First-principles data

orthorhombic BaSrCu2O4 (Amm2)
functional: DFT-PBEsol
average DOS within approximately ±0.2 eV of the Fermi level: 0.180 states/eV per atom

orthorhombic CdZnV2O7 (Ima2)
functional: PBE+U
largest on-site spin moment: 0.000 μB